[PET-MAD-S 1.6 (machine-learned potential)] C15 Al2Sc (space group Fd-3m, #227): formation energy = -0.54 eV per atom [measured: formation enthalpy -141.6 kJ/mol (reaction calorimetry)]
[PBE] Pb2STe (space group P4/mmm, #123): lattice constant a = 4.472 Å, lattice constant c = 6.330 Å, density = 7.530 g/cm³, mean distance to the nearest neighbour = 3.162 Å
[PBE] AlGa2InO6 (space group R3, #146), -0.5% biaxial strain in the (0001) plane (remark: doubtful): hole mass (harmonic mean over directions) = 1.500 m_e
[MACE-MPA-0 (machine-learned potential)] GaIn2SbN4 (space group P3m1, #156): formation energy = 0.13 eV per atom
[PBEsol] Sn2RbPCl6 (space group P4/mmm, #123), -1.2% biaxial strain in the (100) plane: density of states within about 0.2 eV of the Fermi level = 1.385 states/eV per atom, energy relative to the unstrained cell = 2.010 meV/atom, mean in-plane stress, positive in tension = -0.913 GPa
[EAM (force field)] Au3Fe (space group Pm-3m, #221) (remark: not the ground state): volume = 15.5 Å³ per atom
[HSE06] Al2GaTlSb4 (space group P-4m2, #115): theoretical band gap = 0.41 eV
[PBE+D3(BJ)] PdNiTe4 (space group P2/m), +3% biaxial strain in the (001) plane, other dimensions held: density of states within about 0.2 eV of the Fermi level = 0.497 states/eV per atom, energy relative to the unstrained cell = 17.86 meV/atom, mean in-plane stress, positive in tension = 3.825 GPa
[PET-OMat-S (machine-learned potential)] Zn2SeTe (space group P1): energy relative to the P3m1 order = -4.873 meV/atom
[SevenNet-l3i5 (machine-learned potential)] Nb5TaAs2P4 (space group Imm2, #44), -0.5% biaxial strain in the (001) plane: energy relative to the unstrained cell = 0.886 meV/atom, mean in-plane stress, positive in tension = -1.694 GPa
[PBEsol] Al2YLaO6 (space group R32, #155), +1.2% uniaxial strain along [11-20] (remark: doubtful: the cells may differ in a second way, such as a distortion that only some of them made, so their differences needn't come from the stated change): hole mass (harmonic mean over directions) = 1.024 m_e, energy relative to the unstrained cell = 0.414 meV/atom
[PBE+U] V4BaO8 (space group C2/m, #12): formation energy = -2.64 eV per atom
[HSE06@PBE] Al2GaInSb4 (space group Amm2, #38): theoretical band gap = 0.78 eV
[PBE] Sc2YN3 (space group Cmcm, #63): lowest optical phonon at the zone centre (negative if imaginary) = -53.87 cm⁻¹
[PBE] AlGaIn2S6 (space group P-6m2, #187), at 2 GPa: theoretical smallest direct gap = 0.577 eV
[CHGNet 0.3.0 (machine-learned potential)] GeHf2O6 (space group C222, #21), +1% biaxial strain in the (100) plane: energy relative to the unstrained cell = 0.636 meV/atom, mean in-plane stress, positive in tension = 0.495 GPa